Relaxed structures from a DFT study of an As vacancy near the interface of pseudomorphic In0.5Ga0.5P on GaAs(001)

They can include metastable forms and reference structures, such as a clean host or a free molecule. Learned potentials proposed many of the starting structures, and made any amorphous part.

A periodic cell (As47Ga76In20P48, charge -1), relaxed in HSE06:
191
Lattice="11.3359 0 0 0 11.3359 0 0 0 33.8213" pbc="T T T"
Ga 2.83 2.836 0.64
Ga 8.501 2.835 0.635
Ga 2.835 8.503 0.634
Ga 8.501 8.503 0.638
Ga 0.003 0.001 0.671
Ga 5.668 0.001 0.666
Ga 5.668 5.669 0.669
Ga 11.334 5.67 0.665
As 1.406 1.439 2.085
As 7.074 1.439 2.072
As 4.261 4.233 2.076
As 9.927 4.233 2.072
As 1.406 7.107 2.071
As 7.074 7.107 2.079
As 4.263 9.899 2.072
As 9.929 9.9 2.076
Ga 2.846 0.003 3.488
Ga 8.502 0.005 3.483
Ga 5.666 2.833 3.522
Ga 11.323 2.835 3.528
Ga 2.83 5.671 3.483
Ga 8.502 5.667 3.487
Ga 0.002 8.502 3.521
Ga 5.667 8.506 3.527
As 4.267 1.402 4.936
As 9.892 1.42 4.937
As 1.423 4.254 4.919
As 7.087 4.255 4.924
As 4.238 7.085 4.925
As 9.921 7.074 4.925
As 1.419 9.936 4.917
As 7.091 9.934 4.925
Ga 0.003 0.018 6.35
Ga 2.829 2.82 6.346
Ga 5.66 5.663 6.346
Ga 8.51 8.511 6.344
Ga 5.702 0.008 6.393
Ga 8.466 2.83 6.389
Ga 0.002 5.655 6.359
Ga 2.83 8.521 6.354
As 7.084 7.088 7.743
As 1.416 1.42 7.778
As 4.251 4.229 7.759
As 9.925 4.225 7.779
As 1.415 7.092 7.761
As 4.244 9.946 7.78
As 9.92 9.943 7.76
As 7.084 1.42 7.875
Ga 2.836 0.028 9.243
Ga 11.331 2.81 9.242
Ga 2.839 5.654 9.166
Ga 8.488 5.654 9.165
Ga 5.68 8.519 9.164
Ga 11.33 8.525 9.173
Ga 8.605 0.029 9.293
Ga 5.564 2.809 9.291
As 4.296 7.046 10.548
As 9.874 7.13 10.549
As 7.107 4.207 10.591
As 1.397 4.285 10.595
As 1.433 9.894 10.607
As 7.06 9.962 10.59
As 10.132 1.332 10.796
As 4.039 1.508 10.794
Ga 11.296 5.726 11.943
Ga 2.871 8.443 11.945
Ga 5.608 0.044 11.993
Ga 8.562 2.792 11.997
Ga 5.692 5.641 11.987
Ga 8.476 8.531 11.99
Ga 2.435 2.929 12.409
Ga 0.4 11.254 12.428
As 7.09 1.409 13.401
As 4.241 4.293 13.412
As 9.95 4.269 13.369
As 1.422 7.075 13.393
As 7.091 7.075 13.393
As 4.215 9.909 13.364
As 9.917 9.896 13.412
Ga 0.448 2.909 14.361
Ga 2.395 11.246 14.415
Ga 8.568 0.039 14.824
Ga 5.601 2.794 14.779
Ga 8.494 5.629 14.825
Ga 11.288 8.445 14.807
Ga 5.677 8.532 14.783
Ga 2.877 5.72 14.854
As 4.049 1.337 16.002
As 10.143 1.534 15.999
As 7.054 4.187 16.194
As 1.434 4.253 16.189
As 4.301 7.143 16.24
As 9.89 7.065 16.236
As 1.37 9.861 16.198
As 7.091 9.936 16.193
Ga 5.573 0.018 17.49
Ga 11.325 0.029 17.536
Ga 8.597 2.812 17.519
Ga 2.845 2.803 17.568
Ga 11.329 5.646 17.6
Ga 5.684 5.651 17.608
Ga 2.84 8.518 17.636
Ga 8.485 8.514 17.637
P 7.141 1.335 18.813
P 1.471 1.333 18.908
P 4.196 4.307 18.906
P 9.869 4.309 18.923
P 1.472 6.998 18.92
P 7.139 7.001 18.939
P 4.193 10.019 18.926
P 9.866 10.022 18.902
Ga 8.47 0.004 20.307
In 0.007 2.817 20.329
In 5.705 2.823 20.287
Ga 2.835 5.651 20.341
In 0 8.515 20.314
In 5.66 8.507 20.329
Ga 2.829 0.014 20.352
Ga 8.509 5.658 20.353
P 4.146 1.44 21.748
P 9.773 1.423 21.746
P 1.542 4.23 21.764
P 7.211 4.23 21.76
P 4.12 7.094 21.758
P 9.801 7.103 21.756
P 1.541 9.909 21.762
P 7.207 9.911 21.755
In 5.667 0.002 23.165
In 11.322 0 23.157
Ga 2.846 2.834 23.184
Ga 8.502 2.829 23.188
In 0.003 5.669 23.165
In 5.667 5.665 23.161
Ga 2.83 8.499 23.188
Ga 8.502 8.504 23.182
P 1.529 1.415 24.594
P 7.197 1.415 24.608
P 4.141 4.252 24.608
P 9.807 4.251 24.602
P 1.529 7.084 24.608
P 7.197 7.084 24.599
P 4.138 9.918 24.603
P 9.804 9.918 24.606
Ga 2.83 -0.001 26.016
Ga 8.501 -0.001 26.022
In 0.004 2.833 26.027
In 5.669 2.834 26.034
Ga 2.835 5.668 26.022
Ga 8.502 5.668 26.018
In 5.669 8.501 26.029
In 11.335 8.502 26.033
P 4.136 1.405 27.45
P 9.809 1.408 27.45
P 1.529 4.261 27.452
P 7.198 4.263 27.452
P 4.14 7.075 27.453
P 9.805 7.074 27.452
P 1.529 9.93 27.452
P 7.196 9.929 27.453
In 0 0.001 28.9
In 5.667 0 28.899
Ga 2.833 2.833 28.853
Ga 8.503 2.834 28.853
In -0.001 5.668 28.9
In 5.668 5.668 28.9
Ga 2.834 8.503 28.854
Ga 8.501 8.502 28.854
P 1.542 1.442 30.299
P 7.21 1.442 30.299
P 4.125 4.227 30.298
P 9.793 4.227 30.3
P 1.542 7.11 30.299
P 7.21 7.11 30.299
P 4.125 9.896 30.3
P 9.794 9.895 30.298
Ga 2.833 0.002 31.703
Ga 8.503 0.001 31.702
In 0 2.834 31.746
In 5.667 2.835 31.746
Ga 2.834 5.668 31.702
Ga 8.501 5.669 31.702
In 0 8.503 31.745
In 5.668 8.503 31.745
P 7.143 4.338 33.15
P 4.192 6.999 33.15
P 9.858 7.001 33.15
P 7.144 10.005 33.15
P 4.189 1.333 33.152
P 9.862 1.331 33.152
P 1.475 4.338 33.15
P 1.476 10.006 33.15

A periodic cell (As47Ga76In20P48, charge -3), relaxed in HSE06:
191
Lattice="11.3359 0 0 0 11.3359 0 0 0 33.8213" pbc="T T T"
Ga 8.486 2.85 0.628
Ga 2.818 2.852 0.625
Ga 2.818 8.518 0.628
Ga 8.486 8.519 0.627
Ga 5.652 0.016 0.659
Ga 11.318 0.016 0.657
Ga 5.652 5.684 0.658
Ga 11.32 5.685 0.659
As 1.382 1.463 2.05
As 7.053 1.459 2.059
As 4.24 4.253 2.058
As 9.908 4.252 2.057
As 1.385 7.128 2.059
As 7.052 7.128 2.054
As 4.239 9.921 2.057
As 9.907 9.92 2.058
Ga 2.806 0.029 3.462
Ga 8.479 0.024 3.473
Ga 5.644 2.857 3.51
Ga 11.313 2.858 3.508
Ga 2.811 5.691 3.473
Ga 8.478 5.692 3.467
Ga 5.645 8.525 3.508
Ga 11.313 8.526 3.51
As 4.208 1.441 4.894
As 9.888 1.439 4.899
As 1.392 4.286 4.899
As 7.062 4.289 4.896
As 4.218 7.11 4.899
As 9.884 7.106 4.896
As 1.391 9.965 4.894
As 7.058 9.956 4.899
Ga 5.624 0.031 6.334
Ga 11.307 0.035 6.348
Ga 2.799 2.863 6.344
Ga 8.472 2.867 6.337
Ga 5.637 5.697 6.34
Ga 11.304 5.698 6.34
Ga 2.804 8.546 6.331
Ga 8.473 8.534 6.337
As 7.031 1.457 7.725
As 4.214 4.288 7.744
As 9.891 4.278 7.744
As 1.378 7.141 7.725
As 7.05 7.121 7.741
As 9.882 9.955 7.744
As 1.387 1.448 7.757
As 4.21 9.959 7.753
Ga 2.798 0.036 9.227
Ga 8.445 0.045 9.166
Ga 5.619 2.86 9.192
Ga 11.306 2.864 9.206
Ga 2.789 5.725 9.167
Ga 8.469 5.702 9.183
Ga 5.631 8.539 9.186
Ga 11.311 8.552 9.193
As 4.192 1.488 10.627
As 9.835 1.457 10.562
As 1.379 4.334 10.562
As 7.043 4.285 10.576
As 4.208 7.135 10.59
As 9.884 7.129 10.576
As 1.347 9.978 10.628
As 7.037 9.961 10.59
Ga 5.623 0.05 12.04
Ga 8.516 2.941 12.046
Ga 5.645 5.711 12.014
Ga 11.228 5.654 12.043
Ga 2.783 8.546 12.044
Ga 8.46 8.526 12.018
Ga 11.236 0.107 12.08
Ga 2.731 2.934 12.083
Ga 1.437 1.397 13.427
As 7.113 1.423 13.417
As 4.252 4.312 13.421
As 1.408 7.054 13.418
As 7.096 7.072 13.42
As 9.862 9.922 13.422
As 10.086 4.087 13.502
As 4.192 9.981 13.466
Ga 5.664 2.835 14.795
Ga 8.593 5.576 14.758
Ga -0.001 8.505 14.796
Ga 5.659 8.51 14.802
Ga 8.57 0.066 14.931
Ga 2.768 5.598 14.931
Ga 2.753 0.082 14.974
As 10.154 1.568 16.049
As 1.28 4.001 16.049
As 7.12 4.205 16.22
As 4.267 7.088 16.235
As 9.956 7.057 16.22
As 7.093 9.891 16.234
As 4.31 1.444 16.304
As 1.399 9.853 16.304
Ga 0.093 5.552 17.522
Ga 11.272 0.033 17.573
Ga 8.614 2.739 17.554
Ga 2.803 2.9 17.604
Ga 5.7 5.644 17.603
Ga 8.528 8.47 17.634
Ga 2.841 8.458 17.682
Ga 5.711 11.325 17.651
P 1.487 1.319 18.933
P 9.889 4.308 18.919
P 7.2 1.321 18.958
P 4.224 4.325 18.962
P 1.482 6.938 18.956
P 7.16 6.983 18.957
P 4.21 9.987 18.969
P 9.875 9.976 18.96
In 0.018 2.815 20.317
In 5.7 2.813 20.324
Ga 8.536 5.634 20.348
In 0.02 8.468 20.323
In 5.685 8.484 20.347
Ga 2.834 0 20.361
Ga 2.858 5.645 20.379
Ga 8.526 11.311 20.38
P 4.143 1.425 21.787
P 9.817 1.422 21.797
P 1.554 4.212 21.795
P 7.231 4.219 21.789
P 4.141 7.089 21.804
P 9.808 7.081 21.789
P 1.552 9.883 21.786
P 7.221 9.886 21.804
Ga 2.848 2.82 23.204
Ga 8.518 2.82 23.204
In 0.014 5.652 23.174
In 5.687 5.65 23.175
Ga 2.844 8.494 23.206
Ga 8.516 8.483 23.206
In 0.016 11.32 23.175
In 5.675 11.326 23.177
P 1.54 1.403 24.631
P 7.205 1.407 24.63
P 4.148 4.246 24.63
P 9.816 4.246 24.632
P 1.536 7.075 24.63
P 7.206 7.072 24.633
P 4.144 9.917 24.633
P 9.815 9.913 24.63
In 0.008 2.825 26.039
In 5.675 2.827 26.041
Ga 2.841 5.663 26.03
Ga 8.51 5.661 26.034
In 0.006 8.495 26.041
In 5.674 8.495 26.038
Ga 2.84 11.331 26.035
Ga 8.508 11.33 26.03
P 4.14 1.408 27.47
P 9.807 1.407 27.467
P 1.531 4.26 27.466
P 7.198 4.259 27.468
P 4.139 7.076 27.467
P 9.807 7.075 27.469
P 1.529 9.928 27.469
P 7.197 9.927 27.466
In 5.667 0 28.904
In 11.334 0.001 28.904
Ga 2.833 2.837 28.859
Ga 8.501 2.835 28.859
In 0 5.668 28.903
In 5.667 5.669 28.903
Ga 2.833 8.504 28.859
Ga 8.5 8.504 28.859
P 1.535 1.448 30.303
P 7.203 1.448 30.302
P 4.119 4.235 30.304
P 9.787 4.234 30.303
P 1.535 7.116 30.302
P 7.203 7.116 30.303
P 4.119 9.902 30.304
P 9.786 9.902 30.304
Ga 2.825 0.009 31.7
Ga 8.492 0.009 31.699
In 5.66 2.842 31.743
In 11.328 2.842 31.744
Ga 2.825 5.678 31.699
Ga 8.493 5.677 31.7
In 5.66 8.51 31.744
In 11.328 8.51 31.743
P 4.178 1.346 33.143
P 9.844 1.345 33.142
P 1.462 4.354 33.141
P 7.13 4.352 33.142
P 4.177 7.013 33.143
P 9.846 7.013 33.143
P 1.461 10.019 33.142
P 7.13 10.02 33.142

A periodic cell (As47Ga76In20P48, net moment 1 μB), relaxed in HSE06:
191
Lattice="11.3359 0 0 0 11.3359 0 0 0 33.8213" pbc="T T T"
Ga 2.826 2.849 0.627
Ga 8.495 2.849 0.626
Ga 2.828 8.517 0.626
Ga 8.495 8.517 0.626
Ga 5.661 0.014 0.656
Ga 11.329 0.019 0.662
Ga 5.661 5.684 0.66
Ga 11.329 5.683 0.656
As 1.395 1.463 2.071
As 7.064 1.456 2.062
As 4.249 4.251 2.065
As 9.919 4.252 2.063
As 1.396 7.125 2.062
As 7.064 7.126 2.067
As 4.253 9.918 2.064
As 9.917 9.919 2.064
Ga 2.827 0.023 3.464
Ga 8.49 0.024 3.466
Ga 5.657 2.855 3.502
Ga 11.323 2.868 3.514
Ga 2.822 5.692 3.466
Ga 8.494 5.691 3.466
Ga 5.658 8.527 3.51
Ga 11.328 8.527 3.502
As 4.235 1.437 4.907
As 9.898 1.438 4.907
As 1.404 4.303 4.919
As 7.077 4.283 4.902
As 4.228 7.108 4.909
As 9.903 7.109 4.906
As 1.41 9.954 4.903
As 7.074 9.959 4.913
Ga 5.654 0.035 6.344
Ga 11.329 0.035 6.326
Ga 2.814 2.861 6.322
Ga 8.483 2.862 6.33
Ga 5.654 5.694 6.321
Ga 2.817 8.536 6.334
Ga 8.495 8.537 6.326
Ga 11.327 5.729 6.354
As 4.228 4.281 7.737
As 9.909 4.282 7.74
As 7.067 7.12 7.734
As 9.915 9.958 7.749
As 1.407 1.445 7.751
As 7.067 1.452 7.771
As 1.394 7.167 7.796
As 4.222 9.96 7.761
Ga 8.491 5.706 9.146
Ga 2.806 0.033 9.208
Ga 8.509 0.031 9.178
Ga 5.616 2.864 9.178
Ga 11.322 2.866 9.161
Ga 2.819 5.698 9.162
Ga 5.649 8.535 9.152
Ga -0.001 8.627 9.246
As 4.187 1.468 10.636
As 9.927 1.457 10.602
As 1.411 4.261 10.579
As 7.049 4.296 10.55
As 4.222 7.133 10.574
As 9.911 7.127 10.566
As 7.072 9.943 10.572
As 1.355 10.109 10.744
Ga 8.475 2.884 11.944
Ga 5.675 0.056 11.969
Ga 5.647 5.703 11.974
Ga 11.312 5.677 11.956
Ga 2.768 8.53 11.979
Ga 8.502 8.534 11.985
Ga 2.703 2.82 12.136
Ga 0.01 0.331 12.322
As 7.124 1.408 13.393
As 9.966 4.195 13.364
As 4.254 4.27 13.389
As 1.423 7.051 13.394
As 7.128 7.055 13.386
As 4.279 9.902 13.358
As 9.915 9.947 13.406
Ga 0.169 2.427 14.291
Ga 5.696 2.84 14.743
Ga 11.318 8.471 14.75
Ga 2.817 5.61 14.842
Ga 8.548 5.61 14.821
Ga 5.692 8.447 14.802
Ga 8.505 11.305 14.865
Ga 3.07 11.097 15.059
As 1.352 4.029 16.031
As 10.015 1.435 16.119
As 4.306 1.458 16.235
As 7.092 4.204 16.216
As 4.257 7.064 16.218
As 9.948 7.068 16.214
As 1.376 9.848 16.238
As 7.072 9.858 16.235
Ga 0.021 5.54 17.518
Ga 11.319 0.007 17.611
Ga 2.791 2.826 17.619
Ga 8.56 2.798 17.596
Ga 5.677 5.636 17.619
Ga 5.691 11.293 17.646
Ga 2.852 8.446 17.671
Ga 8.516 8.46 17.656
P 1.478 1.307 18.942
P 7.179 1.313 18.922
P 4.192 4.293 18.924
P 9.884 4.291 18.925
P 1.467 6.916 18.895
P 7.146 6.971 18.948
P 9.879 9.969 18.938
P 4.198 9.97 18.956
In 5.681 2.801 20.334
In 0.014 8.442 20.324
In 0.009 2.804 20.358
Ga 2.842 5.631 20.367
Ga 8.518 5.632 20.367
In 5.678 8.47 20.365
Ga 2.834 11.31 20.384
Ga 8.516 11.304 20.376
P 4.137 1.407 21.775
P 9.8 1.404 21.782
P 1.548 4.212 21.782
P 7.215 4.208 21.77
P 4.126 7.068 21.776
P 9.802 7.069 21.773
P 1.54 9.862 21.766
P 7.217 9.884 21.782
Ga 2.844 2.812 23.209
Ga 8.505 2.811 23.21
In 0.007 5.645 23.19
In 5.675 5.641 23.183
Ga 2.837 8.476 23.209
Ga 8.511 8.478 23.208
In 0.007 11.302 23.183
In 5.674 11.315 23.191
P 1.533 1.395 24.611
P 7.199 1.401 24.621
P 4.142 4.234 24.619
P 9.807 4.233 24.617
P 1.531 7.068 24.62
P 7.199 7.066 24.614
P 4.139 9.9 24.616
P 9.808 9.899 24.619
In 0.004 2.816 26.042
In 5.671 2.82 26.05
Ga 2.837 5.654 26.035
Ga 8.504 5.654 26.034
In 0.003 8.488 26.05
In 5.671 8.487 26.045
Ga 2.836 11.322 26.034
Ga 8.505 11.322 26.035
P 4.136 1.397 27.46
P 9.806 1.398 27.459
P 1.527 4.252 27.457
P 7.196 4.255 27.46
P 4.138 7.066 27.46
P 9.804 7.065 27.46
P 1.528 9.923 27.46
P 7.195 9.921 27.459
Ga 2.833 2.83 28.86
Ga 8.502 2.83 28.86
In 0 5.662 28.907
In 5.668 5.664 28.908
Ga 2.834 8.498 28.86
Ga 8.501 8.498 28.86
In 0 11.332 28.907
In 5.668 11.331 28.907
P 1.537 1.443 30.301
P 7.206 1.443 30.301
P 4.12 4.228 30.301
P 9.789 4.228 30.302
P 1.537 7.111 30.301
P 7.205 7.111 30.301
P 4.12 9.896 30.302
P 9.789 9.896 30.301
Ga 2.829 0.007 31.701
Ga 8.498 0.006 31.7
In 5.665 2.84 31.744
In 11.333 2.84 31.744
Ga 2.83 5.674 31.7
Ga 8.498 5.674 31.7
In 5.665 8.507 31.744
In 11.333 8.509 31.745
P 4.183 1.343 33.147
P 9.852 1.343 33.147
P 1.468 4.348 33.145
P 7.136 4.349 33.147
P 4.184 7.01 33.146
P 9.852 7.011 33.146
P 1.468 10.018 33.149
P 7.136 10.016 33.145

A periodic cell (As47Ga76In20P48, charge -1), relaxed in HSE06:
191
Lattice="11.3359 0 0 0 11.3359 0 0 0 33.8213" pbc="T T T"
Ga 8.486 2.85 0.63
Ga 2.815 2.853 0.633
Ga 2.819 8.518 0.63
Ga 8.485 8.519 0.632
Ga 5.652 0.015 0.661
Ga 11.318 0.02 0.664
Ga 5.652 5.685 0.663
Ga 11.321 5.685 0.661
As 1.378 1.467 2.071
As 7.053 1.459 2.065
As 4.239 4.255 2.068
As 9.908 4.253 2.064
As 1.386 7.128 2.065
As 7.052 7.128 2.069
As 4.241 9.92 2.066
As 9.905 9.922 2.068
Ga 2.809 0.026 3.466
Ga 8.476 0.025 3.477
Ga 5.643 2.856 3.509
Ga 11.305 2.866 3.524
Ga 2.81 5.695 3.477
Ga 8.481 5.69 3.471
Ga 5.644 8.527 3.517
Ga 11.315 8.528 3.51
As 4.213 1.439 4.905
As 9.876 1.442 4.92
As 1.391 4.298 4.92
As 7.062 4.285 4.905
As 4.213 7.113 4.918
As 9.889 7.107 4.906
As 1.393 9.961 4.904
As 7.056 9.961 4.918
Ga 11.313 0.039 6.34
Ga 2.797 2.859 6.337
Ga 5.638 5.692 6.333
Ga 2.8 8.548 6.346
Ga 8.48 8.534 6.33
Ga 5.624 0.035 6.35
Ga 8.45 2.86 6.354
Ga 11.312 5.722 6.358
As 4.214 4.278 7.745
As 9.896 4.274 7.744
As 7.05 7.122 7.737
As 9.892 9.957 7.746
As 1.393 1.444 7.764
As 7.009 1.458 7.783
As 1.378 7.165 7.783
As 4.196 9.975 7.78
Ga 8.474 5.697 9.148
Ga 8.47 0.035 9.163
Ga 5.553 2.849 9.238
Ga 11.309 2.864 9.186
Ga 2.8 5.704 9.161
Ga 5.63 8.542 9.16
Ga 11.322 8.62 9.239
Ga 2.787 0.05 9.259
As 9.9 1.42 10.578
As 1.417 4.274 10.575
As 7.041 4.284 10.553
As 4.217 7.128 10.576
As 9.886 7.132 10.553
As 7.044 9.953 10.576
As 4.092 1.514 10.74
As 1.323 10.08 10.742
Ga 8.488 2.873 11.938
Ga 11.298 5.684 11.933
Ga 5.649 0.08 11.98
Ga 5.656 5.704 11.979
Ga 2.755 8.521 11.984
Ga 8.466 8.515 11.984
Ga 11.271 0.251 12.335
Ga 2.584 2.902 12.333
As 10.036 4.138 13.341
As 7.137 1.404 13.397
As 4.283 4.313 13.412
As 1.427 7.03 13.397
As 7.149 7.019 13.396
As 4.288 9.884 13.362
As 9.861 9.89 13.413
Ga 0.491 2.35 13.864
Ga 5.715 2.85 14.738
Ga 11.32 8.455 14.74
Ga 8.608 5.561 14.814
Ga 5.727 8.441 14.804
Ga 8.556 0.005 14.891
Ga 2.83 5.613 14.89
Ga 3.104 11.065 15.093
As 10.133 1.505 16.021
As 1.342 4.024 16.022
As 4.317 1.469 16.238
As 7.126 4.188 16.222
As 4.283 7.083 16.232
As 9.972 7.052 16.222
As 1.373 9.842 16.242
As 7.096 9.875 16.231
Ga 0.069 5.535 17.521
Ga 11.307 0.042 17.575
Ga 8.633 2.762 17.551
Ga 2.791 2.86 17.606
Ga 5.706 5.636 17.611
Ga 8.533 8.462 17.642
Ga 5.71 11.302 17.641
Ga 2.865 8.457 17.675
P 1.494 1.311 18.93
P 7.209 1.318 18.912
P 4.22 4.299 18.927
P 9.903 4.293 18.918
P 1.487 6.931 18.911
P 7.166 6.975 18.948
P 9.896 9.976 18.927
P 4.212 9.984 18.959
In 0.026 2.806 20.341
In 5.709 2.803 20.32
In 0.028 8.458 20.318
Ga 2.865 5.637 20.363
Ga 8.539 5.629 20.354
In 5.693 8.475 20.353
Ga 2.844 11.325 20.376
Ga 8.531 11.304 20.363
P 4.154 1.418 21.772
P 9.814 1.408 21.778
P 1.563 4.215 21.778
P 7.233 4.213 21.77
P 4.143 7.077 21.78
P 9.816 7.075 21.77
P 1.554 9.874 21.77
P 7.23 9.887 21.78
Ga 2.857 2.819 23.202
Ga 8.519 2.813 23.202
In 0.019 5.648 23.179
In 5.689 5.644 23.176
Ga 2.848 8.484 23.204
Ga 8.522 8.48 23.2
In 0.016 11.309 23.178
In 5.684 11.319 23.181
P 1.542 1.401 24.611
P 7.208 1.405 24.619
P 4.152 4.241 24.62
P 9.818 4.239 24.616
P 1.539 7.072 24.619
P 7.209 7.07 24.615
P 4.149 9.907 24.617
P 9.816 9.905 24.619
In 0.012 2.82 26.038
In 5.678 2.823 26.045
Ga 2.844 5.659 26.032
Ga 8.512 5.657 26.03
In 0.009 8.49 26.044
In 5.678 8.49 26.04
Ga 2.843 11.327 26.03
Ga 8.51 11.325 26.032
P 4.141 1.403 27.46
P 9.81 1.403 27.459
P 1.532 4.257 27.458
P 7.201 4.259 27.46
P 4.142 7.072 27.461
P 9.809 7.07 27.461
P 1.532 9.927 27.459
P 7.199 9.925 27.459
Ga 2.834 2.833 28.859
Ga 8.503 2.833 28.859
In 0.001 5.665 28.905
In 5.669 5.666 28.906
Ga 2.835 8.502 28.859
Ga 8.502 8.501 28.859
In 0.001 11.334 28.906
In 5.668 11.333 28.906
P 1.536 1.447 30.301
P 7.204 1.447 30.301
P 4.12 4.232 30.302
P 9.787 4.232 30.302
P 1.536 7.116 30.301
P 7.204 7.115 30.301
P 4.119 9.901 30.303
P 9.787 9.9 30.301
Ga 2.825 0.009 31.704
Ga 8.493 0.008 31.701
In 5.66 2.841 31.747
In 11.329 2.841 31.746
Ga 2.826 5.677 31.701
Ga 8.494 5.676 31.702
In 5.661 8.509 31.745
In 11.329 8.51 31.747
P 4.176 1.347 33.15
P 9.845 1.345 33.146
P 1.462 4.353 33.145
P 7.129 4.352 33.147
P 4.178 7.013 33.147
P 9.845 7.014 33.148
P 1.461 10.021 33.149
P 7.13 10.019 33.146

A periodic cell (As47Ga76In20P48, net moment 1 μB), relaxed in HSE06:
191
Lattice="11.3359 0 0 0 11.3359 0 0 0 33.8213" pbc="T T T"
Ga 2.818 2.848 0.627
Ga 8.489 2.847 0.623
Ga 2.822 8.515 0.624
Ga 8.489 8.515 0.626
Ga 5.655 0.012 0.655
Ga 11.323 0.015 0.659
Ga 5.655 5.681 0.657
Ga 11.323 5.681 0.655
As 1.385 1.459 2.07
As 7.057 1.454 2.06
As 4.243 4.249 2.064
As 9.911 4.249 2.062
As 1.39 7.123 2.06
As 7.057 7.124 2.066
As 4.245 9.915 2.063
As 9.911 9.917 2.064
Ga 2.816 0.018 3.463
Ga 8.481 0.021 3.465
Ga 5.648 2.851 3.5
Ga 11.31 2.86 3.513
Ga 2.814 5.689 3.465
Ga 8.484 5.686 3.465
Ga 5.648 8.522 3.509
Ga 11.319 8.522 3.5
As 4.224 1.432 4.904
As 9.88 1.436 4.913
As 1.396 4.292 4.913
As 7.065 4.278 4.903
As 4.218 7.103 4.911
As 9.894 7.103 4.903
As 1.399 9.949 4.904
As 7.064 9.954 4.911
Ga 5.64 0.028 6.34
Ga 11.316 0.03 6.324
Ga 2.804 2.854 6.321
Ga 8.457 2.855 6.341
Ga 5.641 5.687 6.324
Ga 11.315 5.712 6.344
Ga 2.806 8.53 6.337
Ga 8.483 8.529 6.321
As 1.396 1.439 7.749
As 4.217 4.27 7.742
As 9.895 4.274 7.739
As 7.056 7.115 7.733
As 9.899 9.952 7.742
As 7.029 1.45 7.784
As 1.385 7.142 7.783
As 4.212 9.958 7.763
Ga 8.474 5.695 9.145
Ga 2.8 0.035 9.209
Ga 8.485 0.024 9.167
Ga 5.573 2.852 9.216
Ga 11.311 2.859 9.159
Ga 2.81 5.685 9.166
Ga 5.64 8.53 9.152
Ga 11.317 8.596 9.214
As 9.91 1.444 10.586
As 1.39 4.261 10.584
As 7.044 4.279 10.557
As 4.222 7.119 10.572
As 9.888 7.128 10.557
As 7.051 9.948 10.573
As 4.114 1.479 10.698
As 1.357 10.052 10.695
Ga 11.293 5.689 11.948
Ga 5.654 0.064 11.975
Ga 8.482 2.876 11.953
Ga 5.643 5.69 11.976
Ga 2.771 8.514 11.979
Ga 8.48 8.528 11.98
Ga 11.326 0.222 12.225
Ga 2.606 2.847 12.231
As 7.122 1.407 13.393
As 9.984 4.19 13.363
As 4.247 4.272 13.405
As 1.423 7.044 13.393
As 7.123 7.043 13.386
As 4.275 9.897 13.36
As 9.901 9.926 13.405
Ga 0.336 2.509 14.227
Ga 5.7 2.843 14.747
Ga 11.327 8.469 14.748
Ga 8.562 5.608 14.818
Ga 5.71 8.46 14.802
Ga 2.838 5.636 14.861
Ga 8.536 11.334 14.86
Ga 3.072 11.096 15.063
As 10.09 1.471 16.056
As 1.376 4.074 16.062
As 4.309 1.461 16.236
As 7.105 4.205 16.213
As 4.281 7.085 16.227
As 9.954 7.074 16.214
As 1.382 9.848 16.239
As 7.096 9.88 16.226
Ga 0.033 5.566 17.534
Ga 11.329 0.027 17.593
Ga 2.807 2.84 17.626
Ga 8.604 2.801 17.563
Ga 5.695 5.643 17.619
Ga 5.709 11.304 17.642
Ga 2.866 8.46 17.676
Ga 8.526 8.474 17.651
P 1.49 1.315 18.938
P 7.208 1.326 18.903
P 4.212 4.303 18.928
P 9.898 4.299 18.921
P 1.482 6.935 18.905
P 7.161 6.981 18.946
P 9.893 9.985 18.927
P 4.214 9.983 18.955
In 5.707 2.808 20.324
In 0.025 8.462 20.323
In 0.022 2.811 20.354
Ga 2.856 5.64 20.369
Ga 8.531 5.639 20.364
In 5.691 8.478 20.363
Ga 2.848 11.322 20.382
Ga 8.53 11.314 20.368
P 4.155 1.419 21.768
P 9.811 1.412 21.779
P 1.559 4.22 21.779
P 7.229 4.217 21.769
P 4.138 7.077 21.777
P 9.814 7.08 21.768
P 1.553 9.876 21.767
P 7.23 9.893 21.777
Ga 2.857 2.82 23.204
Ga 8.516 2.817 23.208
In 5.685 5.647 23.182
In 0.016 5.653 23.186
Ga 2.846 8.485 23.208
Ga 8.521 8.485 23.203
In 0.015 11.311 23.182
In 5.684 11.322 23.187
P 1.543 1.403 24.608
P 7.207 1.407 24.618
P 4.151 4.24 24.617
P 9.816 4.24 24.615
P 1.539 7.074 24.618
P 7.208 7.073 24.611
P 4.148 9.908 24.614
P 9.817 9.906 24.617
In 0.011 2.821 26.039
In 5.677 2.824 26.048
Ga 2.843 5.66 26.033
Ga 8.51 5.66 26.032
In 0.009 8.492 26.047
In 5.678 8.491 26.042
Ga 2.843 11.327 26.031
Ga 8.511 11.327 26.033
P 4.141 1.402 27.458
P 9.811 1.403 27.456
P 1.532 4.257 27.455
P 7.201 4.26 27.458
P 4.142 7.071 27.458
P 9.809 7.07 27.459
P 1.533 9.928 27.457
P 7.2 9.926 27.457
Ga 2.835 2.833 28.858
Ga 8.504 2.833 28.857
In 0.002 5.664 28.904
In 5.67 5.666 28.905
Ga 2.836 8.501 28.858
Ga 8.503 8.501 28.858
In 0.002 11.334 28.905
In 5.669 11.333 28.905
P 1.538 1.446 30.299
P 7.206 1.446 30.299
P 4.121 4.23 30.299
P 9.789 4.231 30.3
P 1.538 7.114 30.299
P 7.206 7.114 30.299
P 4.121 9.899 30.301
P 9.789 9.899 30.299
Ga 2.827 0.007 31.699
Ga 8.496 0.006 31.698
In 5.662 2.839 31.743
In 11.331 2.839 31.742
Ga 2.828 5.674 31.698
Ga 8.495 5.675 31.698
In 5.663 8.507 31.742
In 11.331 8.508 31.742
P 4.179 1.343 33.147
P 9.849 1.343 33.145
P 1.464 4.348 33.144
P 7.132 4.349 33.145
P 4.181 7.01 33.145
P 9.848 7.011 33.145
P 1.464 10.018 33.146
P 7.133 10.016 33.144
